Computed values

- CaPbCl4 (P4/mmm): r2SCAN-L mean electron effective mass 0.46 m_e
- ordered CaBr3.5Cl0.5 (P1): optB88-vdW (remark: doubtful) mean electron effective mass 0.72 m_e
- BaPbSe2 (P4/mmm): rSCAN mean electron effective mass 0.18 m_e
- Cs2HgGeSe4 (I-4): PBEsol mean electron effective mass 0.31 m_e
- Li2MgHgN2 (R3m): LMBJ mean electron effective mass 0.13 m_e
- Ga2AlPAs2 (Cm): BLYP mean electron effective mass 0.05 m_e
- Mg2HgZnSeTe3 (Cm): r2SCAN mean electron effective mass 0.10 m_e
- SrCa5Ga4As8 (C2): r2SCAN mean electron effective mass 0.35 m_e
- LiAgCl2 (P-4m2): PBEsol mean electron effective mass 0.40 m_e
- ordered Sc0.5Ga0.5N (R-3m), in the ScInN2 lattice: LDA mean electron effective mass 0.31 m_e
- MgCdZn2Te4 (Amm2): r2SCAN mean electron effective mass 0.12 m_e
- CdHgBe2Te4 (P3m1): AM05 mean electron effective mass 0.09 m_e